DFT results

Compound & Symmetry & Case & Method & Result & experimental value \\
\hline
Sr3SnSe4 & R3m & - & r²SCAN+rVV10 & volumetric mass density 4.81 g/cm3; decomposition energy ΔE$_{d}$ (compound minus competing phases) 4 meV atom⁻¹; cohesive energy per atom 4.42 eV/atom & - \\
Mn$_{2}$Ni$_{3}$Si & P6$_{3}$/mmc & - & r²SCAN & volumetric mass density 7.29 g/cm3; cohesive energy per atom 4.62 eV/atom; total density of states (TDOS) at E$_{F}$ 0.547 per eV per atom & - \\
Li$_{2}$(ClO$_{2}$)(ClO$_{4}$) & Pmn2$_{1}$ & - & r²SCAN & volumetric mass density 2.36 g/cm3; decomposition energy ΔE$_{d}$ (compound minus competing phases) 158 meV atom⁻¹; cohesive energy per atom 2.97 eV/atom & Li2(ClO2)(ClO4) (phase not stated): density 2.631 g/cm³ (293 K) \\
Eu2ZnH4Cl2 & C2 & - & r²SCAN & volumetric mass density 5.08 g/cm3; decomposition energy ΔE$_{d}$ (compound minus competing phases) 41 meV atom⁻¹; cohesive energy per atom 3.12 eV/atom & - \\
NaBF$_{4}$ & I4$_{1}$/a & - & r²SCAN & volumetric mass density 2.85 g/cm3; cohesive energy per atom 4.96 eV/atom & NaBF4 (ferruccite, Cmcm): density 2.511 g/cm³ (calculated from X-ray cell) \\
BaFeON & I2$_{1}$2$_{1}$2$_{1}$ & - & r²SCAN+rVV10 & volumetric mass density 5.87 g/cm3; decomposition energy ΔE$_{d}$ (compound minus competing phases) 133 meV atom⁻¹; cohesive energy per atom 5.07 eV/atom & - \\
TiAl$_{9}$ & Cmmm & - & PBE & volumetric mass density 2.97 g/cm3; decomposition energy ΔE$_{d}$ (compound minus competing phases) 21 meV atom⁻¹; cohesive energy per atom 3.76 eV/atom; total density of states (TDOS) at E$_{F}$ 0.43 per eV per atom & - \\
LiPr2OsO6 & P21/c & - & r²SCAN & volumetric mass density 7.75 g/cm3; decomposition energy ΔE$_{d}$ (compound minus competing phases) -50 meV atom⁻¹ & - \\
Mg$_{2}$FeWO$_{6}$ & P1 & - & r²SCAN+U & volumetric mass density 6.00 g/cm3; decomposition energy ΔE$_{d}$ (compound minus competing phases) 92 meV atom⁻¹ & - \\
zincblende InBi & - & - & r²SCAN & volumetric mass density 6.97 g/cm3; cohesive energy per atom 2.43 eV/atom; total density of states (TDOS) at E$_{F}$ 0.023 per eV per atom & - \\
LuMn$_{2}$Ge$_{2}$ & I4/mmm & - & PBE & volumetric mass density 8.74 g/cm3; decomposition energy ΔE$_{d}$ (compound minus competing phases) -16 meV atom⁻¹; cohesive energy per atom 4.31 eV/atom; total density of states (TDOS) at E$_{F}$ 0.51 per eV per atom & - \\
Y$_{4}$InN$_{5}$ & R$\bar{3}$m & - & r²SCAN & volumetric mass density 6.31 g/cm3; decomposition energy ΔE$_{d}$ (compound minus competing phases) 33 meV atom⁻¹; cohesive energy per atom 5.84 eV/atom & - \\
CaB$_{6}$ & Pm$\bar{3}$m & spin-restricted & r²SCAN & volumetric mass density 2.46 g/cm3; cohesive energy per atom 6.08 eV/atom; total density of states (TDOS) at E$_{F}$ 0.01 per eV per atom & CaB6 (cubic, Pm-3m): density 2.49 g/cm³ \\
KNbWO$_{6}$ & Pm & - & r²SCAN & volumetric mass density 5.87 g/cm3; decomposition energy ΔE$_{d}$ (compound minus competing phases) 86 meV atom⁻¹; cohesive energy per atom 6.10 eV/atom & - \\
TlIF$_{6}$ & R$\bar{3}$m & - & r²SCAN & volumetric mass density 5.23 g/cm3; cohesive energy per atom 2.79 eV/atom & - \\
Hg2FeWO6 & C2/m & - & r²SCAN+U & volumetric mass density 6.72 g/cm3; decomposition energy ΔE$_{d}$ (compound minus competing phases) 157 meV atom⁻¹ & - \\